Simulation summary

BN (No. 216), shear displacement of 1/2[1-10] across the (111) slip plane, shuffle set, 3% tensile strain normal to the slip plane, including work against the constant normal stress
functional: DFT-r2SCAN
remark: not checked against measurements; the crystal is soft or unstable, so it depends on the cell's height
γ<sub>us</sub> (normal and lateral relaxation): 6067 mJ/m²
normalized displacement at the GSFE curve maximum, with sideways relaxation also allowed: 0.5